{"formula": "VHfCSi", "sg": "R3m", "xc": "SevenNet-l3i5 (machine-learned potential)", "remark": "doubtful: it relaxed to a cell whose proportions differ from the given one's by over 8%", "C44 [GPa]": 87.37, "Poisson's ratio (Hill)": 0.334, "polycrystalline P-wave velocity [km/s]": 5.993, "transverse sound velocity v_t of the polycrystalline aggregate [km/s]": 2.990, "θ_D^el [K]": 419.8}
{"formula": "GaInSeTe", "sg": "Ima2", "xc": "r2SCAN", "remark": "doubtful", "m_e* [m_e]": 0.24}
{"formula": "V2O2ClBr", "case": "sheet, biaxial in-plane strain ε = +1.6%", "xc": "MACE-MPA-0 (machine-learned potential)", "total energy per atom referenced to zero strain [meV atom⁻¹]": 4.902, "mean normal membrane stress (tension positive) [N/m]": 2.165}
{"formula": "Ni3IrSi4", "sg": "Pm", "case": "under biaxial strain of +2% in the (100) plane", "xc": "PBE", "V/N [A^3/atom]": 13.2}